DFT results

Compound, Space group, Case, Functional, Result
monoclinic Bi2O6S, C2/c, gap: G0W0, the Bethe-Salpeter equation (on r2SCAN's bands), binding energy of the lowest singlet exciton by the Bethe-Salpeter equation 0.307 eV; height of the first bright exciton above the lowest singlet 0.000 meV; separation of the lowest singlet from the first that isn't dark 0.000 meV; total oscillator strength of the first bright exciton 0.44 per nm³; best-polarised oscillator strength of the first bright exciton 1.3 per nm³
cubic CaH6Ni2Y, Fm-3m, -, PBEsol, density 4.95 g/cm³; energy above competing phases 14 meV/atom; states at Fermi level 0.19 per eV per atom